Computed values

Within r²SCAN, an O atom (bonded to 1 In, 1 Ga and 1 Zn; 3.60 Å from the defect) at an O vacancy (charge +2; the missing O was bonded to 1 In and 2 Zn; nearest metals Zn at 2.2 Å, In at 2.4 Å, Zn at 3.0 Å, Ga at 3.1 Å and Ga at 3.2 Å) in low-density amorphous InGaZnO₄ (5.24 g/cm³) (remark: not checked against measurements; a learned potential made the glass; without the cell's charged background, about 0.2 eV higher per unit of positive charge; with the core hole its sign may differ) is found to have a ΔEB(O 1s, initial state) with respect to the pristine-film O average of 0.04 eV and an initial-state contribution to the O 1s binding energy shift, referenced to the same atom with no defect present of 0.17 eV.
An O atom (neighbours In at 2.12 Å (which has 5 O), In at 2.15 Å (5 O), In at 2.20 Å (5 O), In at 2.27 Å (6 O)) in amorphous ternary oxide containing indium and gallium in a mole ratio of 3 to 1 (non-defective cell, melt-quench realization 4) was studied in r²SCAN (remark: not checked against measurements; a learned potential made the glass), where its ΔEB(O 1s, initial state) with respect to the pristine-film O average equals 0.46 eV.